[r²SCAN+rVV10, against HSE06's band edges] In8AsP7 [F-43m], H(i): defect's donor level, below the conduction-band bottom = 0.18 eV, defect's acceptor level, above the valence-band top = 1.09 eV, defect's deepest level, from the nearer band edge = 0.18 eV, formation energy of interstitial H⁺ at the valence-band top = 0.89 eV
[r²SCAN+rVV10, against HSE06's band edges] Bi7As9O24 [P1], Ge on As's site: defect's donor level, below the conduction-band bottom = 1.75 eV, defect's acceptor level, above the valence-band top = 1.98 eV, defect's deepest level, from the nearer band edge = 1.75 eV
[r²SCAN, against HSE06's band edges] SrNdAlGeO6 [P4_2/m], Ru(i) (remark: 4f levels left out): defect's donor level, below the conduction-band bottom = 2.41 eV, defect's deepest level, from the nearer band edge = 2.41 eV
[r²SCAN, against HSE06's band edges] hexagonal diamond Si, H(i): defect's donor level, below the conduction-band bottom = 0.48 eV, defect's deepest level, from the nearer band edge = 0.48 eV, defect's acceptor level, above the valence-band top = 0.49 eV, formation energy of interstitial H⁺ at the valence-band top = 1.78 eV
[r²SCAN+rVV10, against HSE06's band edges] WBSe2S [R3m], interstitial H: defect's donor level, below the conduction-band bottom = 0.59 eV, defect's acceptor level, above the valence-band top = 1.31 eV, defect's deepest level, from the nearer band edge = 0.59 eV, formation energy of interstitial H⁺ at the valence-band top = 0.69 eV
[r²SCAN, against HSE06's band edges] Sc3ZrRh4SbTe3 [P-43m], interstitial H: defect's donor level, below the conduction-band bottom = 0.69 eV, defect's acceptor level, above the valence-band top = 0.52 eV, defect's deepest level, from the nearer band edge = 0.52 eV, formation energy of interstitial H⁺ at the valence-band top, from H2 gas = 1.33 eV
[r²SCAN, against HSE06's band edges] Cu3Cd2Al3Te6Se2 [P2], H(i): defect's donor level, below the conduction-band bottom = 0.93 eV, defect's acceptor level, above the valence-band top = 0.77 eV, defect's deepest level, from the nearer band edge = 0.77 eV, formation energy of interstitial H⁺ at the valence-band top = 0.98 eV
[r²SCAN, against HSE06's band edges] Sc2GaAlTe6 [P2_1/m], H(i): defect's donor level, below the conduction-band bottom = 0.97 eV, defect's deepest level, from the nearer band edge = 0.50 eV, defect's acceptor level, above the valence-band top = 0.50 eV, formation energy of interstitial H⁺ at the valence-band top = 1.30 eV
[r²SCAN, against HSE06's band edges] tetragonal CsN3 [I4/mcm], C(N): defect's donor level, below the conduction-band bottom = 4.75 eV, defect's acceptor level, above the valence-band top = 2.16 eV, defect's deepest level, from the nearer band edge = 2.16 eV, peak of the defect's emission = 2.56 eV, defect's classical barrier to capture = 2.14 eV
[r²SCAN, against HSE06's band edges] AlTiTaO6 [P4_2nm], F(i): defect's donor level, below the conduction-band bottom = 2.04 eV, defect's acceptor level, above the valence-band top = 1.62 eV, defect's deepest level, from the nearer band edge = 1.62 eV
[r²SCAN, against HSE06's band edges] Ca2SnSe3 [C2/c], H(i): defect's donor level, below the conduction-band bottom = 1.35 eV, defect's acceptor level, above the valence-band top = 0.71 eV, defect's deepest level, from the nearer band edge = 0.71 eV, formation energy of interstitial H⁺ at the valence-band top = 1.28 eV
[r²SCAN+rVV10, against HSE06's band edges] Y2O2Te [I4/mmm], H(i): defect's donor level, below the conduction-band bottom = 1.20 eV, defect's acceptor level, above the valence-band top = 0.46 eV, defect's deepest level, from the nearer band edge = 0.46 eV, formation energy of interstitial H⁺ at the valence-band top = 1.33 eV
[r²SCAN, against HSE06's band edges] zircon-type HfSiO4, Cu(i): defect's donor level, below the conduction-band bottom = 1.63 eV, defect's acceptor level, above the valence-band top = 5.62 eV, defect's deepest level, from the nearer band edge = 2.08 eV
[r²SCAN, against HSE06's band edges] CdSiN2 [Pna2_1], B(Si): defect's donor level, below the conduction-band bottom = 2.25 eV, dopant acceptor level above the valence-band top = 0.84 eV, defect's deepest level, from the nearer band edge = 0.84 eV
[r²SCAN, against HSE06's band edges] double perovskite Ba2ScNbO6, F(i): defect's donor level, below the conduction-band bottom = 1.93 eV, defect's acceptor level, above the valence-band top = 2.29 eV, defect's deepest level, from the nearer band edge = 1.93 eV
[a hydrogen-like model (on r²SCAN's band mass)] AgHg2GaTe4 [I-42m], H(i) (remark: a hydrogen-like estimate): defect's donor level, below the conduction-band bottom = 0.00 eV, defect's deepest level, from the nearer band edge = 0.00 eV
[r²SCAN, against HSE06's band edges] K3Ag3Bi2 [R-3m], H(i): defect's donor level, below the conduction-band bottom = 0.58 eV, defect's acceptor level, above the valence-band top = 0.95 eV, defect's deepest level, from the nearer band edge = 0.58 eV, formation energy of interstitial H⁺ at the valence-band top = 0.75 eV
[r²SCAN, against HSE06's band edges] orthorhombic CaHfO3, H(i): defect's donor level, below the conduction-band bottom = 1.87 eV, defect's acceptor level, above the valence-band top = 4.28 eV, defect's deepest level, from the nearer band edge = 1.87 eV, formation energy of interstitial H⁺ at the valence-band top, from H2 gas = -1.94 eV
[a hydrogen-like model (on r²SCAN's band mass)] InAlO3 [Pna2_1], H(i) (remark: a hydrogen-like estimate): defect's donor level, below the conduction-band bottom = 0.03 eV, defect's deepest level, from the nearer band edge = 0.03 eV
[r²SCAN+rVV10, against HSE06's band edges] ZnGeTe2 [P3m1], interstitial H: defect's donor level, below the conduction-band bottom = 0.67 eV, defect's acceptor level, above the valence-band top = 0.80 eV, defect's deepest level, from the nearer band edge = 0.67 eV, formation energy of interstitial H⁺ at the valence-band top = 0.96 eV
[r²SCAN, against HSE06's band edges] BeAl2O4 [Pnma], Na(i): defect's donor level, below the conduction-band bottom = 1.14 eV, defect's deepest level, from the nearer band edge = 1.14 eV
[r²SCAN, against HSE06's band edges] BeCO3 [P4122], interstitial Cl: defect's donor level, below the conduction-band bottom = 6.12 eV
[a hydrogen-like model (on r²SCAN's band mass)] InGaO3 [Pnma], Sn on In's site (remark: a hydrogen-like estimate): defect's donor level, below the conduction-band bottom = 0.03 eV, defect's deepest level, from the nearer band edge = 0.03 eV
[a hydrogen-like model (on r²SCAN's band mass)] Ca3Sc4O9 [C2/m], Cu(i) (remark: a hydrogen-like estimate): defect's donor level, below the conduction-band bottom = 0.03 eV